First-principles data

According to PBE, W$_{4}$GaSe$_{8}$ [F$\bar{4}$3m] (on the lattice of W4GaS8) (remark: doubtful: the average over energy may be far from the value at the Fermi level itself, and can even change the other way) has a density of states within about 0.4 eV of the Fermi level of 0.372 states/eV per atom.

According to rigid-ion Morse (force field), GeSiO$_{4}$ [I4$_{1}$md] (+1% uniaxial strain along [110], other dimensions held) has an energy relative to the unstrained cell of 1.183 meV/atom and a uniaxial stress, positive in tension of 4.223 GPa.

According to PBE+U, GdZnGe [P6$_{3}$/mmc] has a volume of 21.0 Å³/atom.

According to PET-OMat-S (machine-learned potential), Ta$_{3}$NbO$_{10}$ [Pm] (+0.5% uniaxial strain along [001]) has an energy relative to the unstrained cell of 0.238 meV/atom and a uniaxial stress, positive in tension of 1.092 GPa.